TlBi3In7SbS18 in Pm by HSE06+D3 => calculated direct gap Eg^dir 2.24 eV, mass density 5.73 g/cm^3, decomposition energy (negative if stable) 28 meV/atom
Ga2V4O9 in P-3c1 by HSE06 => site magnetic moment (max.) 1.51 μ_B, spontaneous magnetization 0.00 T, energy of the lowest non-ferromagnetic order relative to the ferromagnetic state -12 meV per magnetic atom
MoTeSe in P63mc by r2SCAN+rVV10 => V/N 23 Å^3/atom
NiPt6Ga2 in C2/m by r²SCAN => mass density 17.24 g/cm^3, decomposition energy (negative if stable) 66 meV/atom, E_coh per atom 5.31 eV per atom, total density of states (TDOS) at EF 0.59 per eV per atom
NiAl6TiO12 in R3 by r²SCAN (remark: the magnetic order is undecided) => site magnetic moment (max.) 1.62 μ_B, spontaneous magnetization 0.13 T, energy of the lowest non-ferromagnetic order relative to the ferromagnetic state 0.0 meV per magnetic atom
NaYOs3Si3 in P4/nmm by r²SCAN => mass density 9.00 g/cm^3, decomposition energy (negative if stable) 190 meV/atom, E_coh per atom 5.84 eV per atom, total density of states (TDOS) at EF 0.46 per eV per atom
Mg3S8 in R-3 by r2SCAN+rVV10 => mass density 2.48 g/cm^3, decomposition energy (negative if stable) 171 meV/atom, E_coh per atom 3.49 eV per atom, total density of states (TDOS) at EF 0.28 per eV per atom
Ba2PtI2 in R-3m by optB86b-vdW => calculated band gap 1.9 eV
CdCoO3(100) in Pnma by r²SCAN => valence band maximum below the vacuum level 6.1 eV
normal spinel MnGa2O4 by r2SCAN+U => mass density 5.68 g/cm^3, decomposition energy (negative if stable) -48 meV/atom
Mg5Zn2As2Te4 in P-3m1 by r2SCAN+rVV10 => magnetization M 0.0 Bohr magnetons per atom
Ti2ZnBi3 in P-4m2 by r²SCAN => V/N 22 Å^3/atom